MnIr3Al2 (P-3m1) | PBEsol+SOC | magnetic moment per atom: 0.7 μB per atom
ordered In0.5Al3.5NSb3 (Pmm2, No. 25) | DFT-HSE06 | theoretical band-gap energy: 0.0 eV
C4Cl3CoO4Sn (R3, No. 146) | r2SCAN+rVV10 (remark: doubtful) | orientationally averaged effective hole mass (harmonic average): 8.713 m_0
SrPbSSe (R3m, No. 160) | MACE-MPA-0 (machine-learned potential) | compression modulus: 43 GPa
AuCuO2 (R-3m, No. 166), lattice fixed to that of YCuO2 | DFT-r2SCAN | average DOS within approximately ±0.2 eV of the Fermi level: 0.560 states/eV per atom | mean Fermi speed: 2.904 10⁵ m/s
Ag2SbOF5 (Imm2) | DFT-HSE06 | electron effective mass: 0.56 m_0
BaNiGa2 (Cmcm), +2.25% shear strain between [001] and [010] | r2SCAN+SOC | average DOS within approximately ±0.2 eV of the Fermi level: 0.564 states/eV per atom
Mg2CdSnO4 (Imm2, No. 44) | DFT-PBEsol | electron effective mass: 0.77 m_0